DFT results

Formula  Symmetry  System  Theory  Remark  Result
molybdenum monocarbide (MoC)  P$\bar{6}$m2, No. 187  solute Zr atoms, rich limits set by the pure elements or spontaneous vacancies, ignoring other compounds  PBEsol on r²SCAN geometries  the same calculation in r2SCAN missed its lab check  equilibrium activation energy of diffusion by Mo vacancies, from its most stable site (Mo-rich) 8.94 eV; equilibrium activation energy of diffusion by Mo vacancies, from its most stable site (C-rich) 8.49 eV
molybdenum monophosphide (MoP)  P$\bar{6}$m2, No. 187  solute Rh atoms, rich limits set by the pure elements or spontaneous vacancies, ignoring other compounds  PBEsol on r²SCAN geometries  the same calculation in r2SCAN missed its lab check  equilibrium activation energy of diffusion by Mo vacancies, from its most stable site (Mo-rich) 6.14 eV; equilibrium activation energy of diffusion by Mo vacancies, from its most stable site (P-rich) 4.62 eV
molybdenum mononitride (MoN)  Pnma, No. 62  solute Pt atoms, rich limits set by the pure elements or spontaneous vacancies, ignoring other compounds  RPBE on r²SCAN geometries  the same calculation in r2SCAN missed its lab check; the perfect host can distort, which makes this less sure; this route is in doubt  equilibrium activation energy of diffusion by Mo vacancies, from its most stable site (Mo-rich) 2.55 eV; equilibrium activation energy of diffusion by Mo vacancies, from its most stable site (N-rich) 2.11 eV
molybdenum hemicarbide (Mo$_{2}$C)  Pbcn, No. 60  solute Zn atoms, rich limits set by the pure elements or spontaneous vacancies, ignoring other compounds  PBEsol on r²SCAN geometries  the same calculation in r2SCAN missed its lab check  equilibrium activation energy of diffusion by Mo vacancies, from its most stable site (Mo-rich) 5.58 eV; equilibrium activation energy of diffusion by Mo vacancies, from its most stable site (C-rich) 5.27 eV
AlMo$_{3}$  Pm$\bar{3}$n, No. 223  solute Os atoms, rich limits set by the pure elements or spontaneous vacancies, ignoring other compounds  RPBE on r²SCAN geometries  the same calculation in r2SCAN missed its lab check; this route is in doubt  equilibrium activation energy of diffusion by Mo vacancies, from its most stable site (Mo-rich) 5.96 eV; equilibrium activation energy of diffusion by Mo vacancies, from its most stable site (Al-rich) 5.65 eV
moly disilicide (MoSi$_{2}$)  I4/mmm, No. 139  solute Os atoms, rich limits set by the pure elements or spontaneous vacancies, ignoring other compounds  r2SCAN  this method missed its lab check; may not be converged with the cell's size; this route is in doubt  equilibrium activation energy of diffusion by Mo vacancies, from its most stable site (Mo-rich) 10.11 eV; equilibrium activation energy of diffusion by Mo vacancies, from its most stable site (Si-rich) 8.70 eV